r2SCAN run on a-InGaZnO4 (cooling rate 270 K/ps), O atom (bonded to 2 Ga and 1 Zn; 3.24 Å from the defect) at an O vacancy with one H 4.0 Å away (charge -1; as H on metal; the missing O was bonded to 2 In and 1 Ga; the metals nearest to the vacant site are Zn at 1.7 Å, In at 2.0 Å, In at 2.5 Å, Zn at 3.0 Å and Ga at 3.5 Å) (remark: not checked against measurements; a learned potential made the glass; it may ionize in a larger cell; metals trap two of the electrons, and in HSE06 such forms are almost never as stable as charge +1; without the cell's charged background, about 0.2 eV higher per unit of positive charge; with the core hole its sign may differ) finished: initial-state O 1s binding energy relative to the average for oxygen in the defect-free film = -0.13 eV, ΔEB(O 1s, initial state) with respect to the same site in the defect-free cell = 0.10 eV
r2SCAN run on amorphous In-Ga-O with In:Ga = 2:1, 14 O atoms (those within 4 Å of the defect) at an O vacancy (charge 0; the missing O was bonded to 1 In and 2 Ga; nearest metals In at 1.8 Å, Ga at 1.8 Å, Ga at 2.7 Å, Ga at 3.0 Å and In at 3.6 Å) (remark: not checked against measurements; a learned potential made the glass; the structure isn't a minimum in HSE06; it may ionize in a larger cell) finished: average initial-state O 1s BE shift vs. the same atoms in the defect-free cell = 0.01 eV
RPBE//r2SCAN+rVV10 run on α-Al2O3(0001) bearing 15.3 bridging OH per nm² (hydroxylated), reaction O-H* + B(OiPr)3 → O-B(OiPr)2* + iPrOH (first ligand exchange), 1.37 nm² cell (remark: not checked against measurements) finished: adsorption energy E_ads of the reactant (negative = exothermic) = 0.70 eV, overall reaction energy ΔE (isolated reactants → isolated products) = 0.87 eV, reaction energy ΔE at the best site sampled, with reactants and products at infinite separation = 0.72 eV, reaction energy from isolated reactants to adsorbed products (before desorption) = 0.92 eV, desorption energy of the gas-phase product = -0.05 eV
ωB97M-V/C-PCM//B3LYP-D4 run on the aqueous cleavage of the Si-Br bond of Si(SiH3)3-Br (a cluster model of silicon after a halogen's etch) by F⁻, 1 further explicit water, etchant at 1 mol/L, associative path (remark: this method missed its lab check; the change with temperature is unreliable; rough, as its top isn't a saddle; with so few waters the barrier may be far off) finished: base-10 logarithm of the per-bond Eyring rate in s⁻¹ at 80 °C and an etchant concentration of 1 mol L⁻¹ = 8.6
rev-vdW-DF2 run on Rh(acac)(CO)2* → Rh(acac)(CO)* + CO* on Rh(211) with 11.2 B per nm² preadsorbed, 1.78 nm² cell, acac: acetylacetonate (remark: this method missed its lab check on clean surfaces' barriers; the surface itself rearranges; it binds differently on the clean surface) finished: transition-state energy relative to that on the clean surface, both referenced to the gas phase = 0.81 eV
r2SCAN run on amorphous In-Ga-Zn oxide (In:Ga:Zn = 2:3:1), Ga atom (bonded to 4 O; 3.28 Å from the defect) at interstitial H (charge +1; as a hydroxyl; nearest metals Ga at 2.5 Å, In at 2.6 Å, Zn at 2.7 Å, In at 2.8 Å and Ga at 2.8 Å) (remark: not checked against measurements; a learned potential made the glass; without the cell's charged background, about 0.2 eV higher per unit of positive charge; with the core hole its sign may differ) finished: initial-state Ga 1s binding energy relative to the average for gallium in the defect-free film = -0.15 eV, ΔEB(Ga 1s, initial state) with respect to the same site in the defect-free cell = -0.22 eV
r2SCAN+rVV10 run on Si0.5Ge0.5(100)-(2×1), with one Cl on each dimer atom, surface Si atom (bonded to Si and 2 Ge, and to O of the adsorbate; 4.6 Å below the adsorbate-free surface's top heavy atom) beside reacted O3 (split into 2 × O (on Si) and O (on Ge and Si)), coverage 0.82 per nm² (remark: one random arrangement of the alloy; other products may be lower) finished: interatomic distance between bonded Si atoms = 2.32 Å, d_min(Si–Ge) = 2.39 Å, maximum Si–Ge bond length = 2.41 Å, d(Si–O_ads) = 1.64 Å
HISS run on an O vacancy with added N near the interface of amorphous ZrO2 on amorphous SiO2, 0.3 Å into the amorphous ZrO2 from interface 1 (remark: one site in one model; a lower structure may be missing; the passivant doesn't stay bonded at the defect; includes a wider rearrangement of the stack; an unsure charge correction; not checked against measurements) finished: N binding energy with EF at the valence band edge of a-ZrO2 (free-atom reference, positive = bound) = 5.40 eV
HSE06 on r2SCAN+rVV10 geometries run on wurtzite GaN doped with 33.3% Gd on the cation sites, (0001) film at 0% biaxial strain, one quasi-random Ga32Gd16N48 cell, lowest unconstrained path found for polarization reversal in 48 formula units (remark: 4f levels left out) finished: theoretical energy band gap (at the transition state) = 2.54 eV
r2SCAN+rVV10 run on unsupported 6-cation-layer Hf0.5Zr0.5O2 (101) slab cleaved from the tetragonal P42/nmc phase, indexed on a 3.6 × 3.6 × 5.2 Å cell, Hf and Zr in alternate planes, bare, doped with 1 Zn for Hf and 1 O vacancy per 45 Å² cell, dopants in the outermost cation layer (remark: this method missed its lab check; the doped film is only metastable; the doped film is only metastable with the dopants in the middle; includes a rearrangement of a face with the dopants in the middle) finished: E_seg, energy with the dopant at the segregated site minus that with it at the film center = -1.041 eV per Zn
r2SCAN+rVV10 run on polar orthorhombic (Pca21) HfO2 with Ca on 6.25% of the cation sites and Ta on 12.5% of the cation sites, stress-free, one quasi-random Hf26Ta4Ca2O64 cell finished: effective coordination number of O = 3.3, average bond distance of O to its bonded neighbors = 2.118 Å
PBE0-D3(BJ)//ωB97X-D3(BJ) run on reactant complex (RC) for the ligand-exchange reaction MoH2Cl2 + SiH4 → MoH3Cl + SiH3Cl in the gas phase, triplet (remark: not checked against measurements) finished: H_rel (298 K, separated reactants as zero) = -37.5 kJ mol⁻¹
rev-vdW-DF2 run on splitting of chemisorbed AlClI3 into adsorbed AlClI2 and an iodine adatom on Al-terminated NiAl(100) (remark: this method missed its lab check; an adsorbate has partly split) finished: forward activation barrier from the adsorbed reactant = 0.03 eV
r2SCAN run on amorphous Ga-Zn-O with Ga:Zn = 1:1, Zn atom (neighbours O at 1.88, 1.98 and 2.27 Å; nearest metal Zn at 2.66 Å; 2.97 Å from the defect) with the most spin in its sphere at an O vacancy holding one H (charge 0; as H on metal; the missing O was bonded to 1 Ga and 3 Zn; nearest metals Zn at 1.9 Å, Zn at 2.1 Å, Ga at 2.1 Å, Zn at 3.0 Å and Ga at 3.3 Å) (remark: a learned potential made the glass; the structure isn't a minimum in HSE06; it may ionize in a larger cell; this form is never the stable one in HSE06) finished: integrated s spin density within the atom's PAW sphere = 0.121 electrons, p-orbital spin population in the atom's PAW sphere = 0.054 electrons, atomic d spin population ρd within the PAW radius = -0.011 electrons
binary-encounter-Bethe (BEB) theory on G0W0 levels//ωB97X-D3(BJ) run on gaseous Ge(OMe)3, name: trimethoxogermanium (remark: not checked against measurements) finished: Maxwellian EII rate coefficient at kT_e = 2 eV = 3.8e-16 m³/s, Maxwellian EII rate coefficient at kT_e = 3 eV = 3.1e-15 m³/s, Maxwellian EII rate coefficient at kT_e = 5 eV = 2.1e-14 m³/s, Maxwellian EII rate coefficient at kT_e = 10 eV = 1.1e-13 m³/s
r2SCAN+rVV10 run on hydroxylated (-111) face of monoclinic-phase HfO2 bearing 2.3 terminal and 2.3 bridging OH groups per square nanometer, C atom (in C12H30N4W; bonded to 3 H and N; C-N 1.48 Å) of reacted W(NtBu)2(NMe2)2 (turned into C12H31N4OW (with OH from the slab, on Hf and O)), coverage 0.57 per nm² (remark: other products may be lower) finished: d_min(C–H) = 1.08 Å, maximum C–H bond length = 1.10 Å, vertical offset Δz from the highest non-H atom of the pre-adsorption surface = 1.1 Å
HSE06 run on aluminum nitride (AlN), defect pair of C on the N site and Mg on the Al site, charge +1, spin 1/2, about C1 symmetry, nucleus: N with 1 C at 1.59 Å and 3 Al at 1.83 to 1.99 Å, 1.59 Å from the atom with the most spin (remark: this charge is never the stable one) finished: ¹⁴N principal hyperfine coupling constant (smallest in magnitude) = -2.55 MHz, ¹⁴N HFC principal value Aii (second largest in magnitude) = -3.38 MHz, largest-magnitude principal value of the ¹⁴N hyperfine tensor = 12.2 MHz, part of the ¹⁴N hyperfine constant a_iso due to core-electron spin polarization = -4.18 MHz
ωB97M-V//r2SCAN+rVV10 run on aniline adsorbed on β-Si3N4(0001) with 6.0 Cl and 6.0 NH per nm², coverage 0.67 per nm², intact (remark: not checked against measurements) finished: adsorption energy, negative when adsorption is favourable = -0.45 eV
HSE06-D3(BJ)//r2SCAN+rVV10 run on OH-functionalized amorphous SiO2 (4.1 groups/nm²), reaction (O)2SiHCl* + H2O → (O)2SiH(OH)* + HCl (co-reactant's ligand exchange; following O-H* + SiHCl3 → O-SiHCl2* + HCl and then O-H* + O-SiHCl2* → (O)2SiHCl* + HCl; the grafted Si is bonded to two O of the surface), 1.45 nm² cell (remark: r2SCAN+rVV10 missed its lab check on barriers; one patch of a glass that a learned potential made; the saddle may be that of another motion) finished: intrinsic activation energy (adsorbed state to transition state) = 0.84 eV, ETS relative to the separated reactants = 0.29 eV, reverse barrier from the adsorbed products = 0.73 eV
r2SCAN run on an extra Rh atom in amorphous La2Si2O7, Fermi level at mid-gap (remark: not checked against measurements; a learned potential made the glass) finished: minimum-energy charge state q = 1 e
HSE06 run on 4H-silicon carbide, defect pair of a Si-on-C antisite defect and a H interstitial defect, on the hexagonal site of C, net spin 0 μB at charge +1 and 1 μB at charge 0, in a metastable form at charge +1 (remark: one charge is never the lowest (negative U); such values missed their lab check) finished: lattice relaxation energy in charge state +1, starting from the relaxed structure of charge state 0 = 0.91 eV
PBEsol on HSE06 geometries run on wurtzite ZnO [P63mc], vanadium (V, which isn't a vacancy) on Zn's site, charge +1, spin 1, about C3v symmetry, nucleus: O with 1 V at 1.92 Å and 3 Zn at 2.02 Å, 1.92 Å from the atom with the most spin finished: Fermi contact hyperfine coupling a_iso of ¹⁷O = 1.18 MHz, anisotropic ¹⁷O hyperfine coupling constant b (A∥ = a + 2b) = 2.09 MHz, ¹⁷O nuclear quadrupole coupling e²Qq/h = -0.01 MHz, net unpaired spin inside the atomic Voronoi polyhedron = 0.031 electrons
PBEsol run on Ag diffusion along the Σ3 (112)[1-10] symmetric tilt grain boundary in bcc Mo (remark: the same calculation in r2SCAN missed its lab check) finished: segregation energy relative to the most stable site in bulk Mo (negative = favourable) = -0.37 eV
r2SCAN+rVV10 run on amorphous CaMgSi2O6, reaction Ca-O + H2 → Ca-H + H-O of one molecule with one Ca-O bond, at one 2.36 Å bond picked as typical, with the attacked Ca bonded to 6 O, and the leaving O to 1 Si, 1 Mg and 1 Ca at angles of 104° and 129° to the bond, with the molecule beside it, before it reacts (remark: a learned potential made the glass) finished: Bader atomic charge Q of the attacked calcium centre = 1.66 e, leaving O Bader charge = -1.61 e, q_Bader(attacking H of the molecule) = 0.02 e, Bader effective charge of the H atom that undergoes transfer = -0.05 e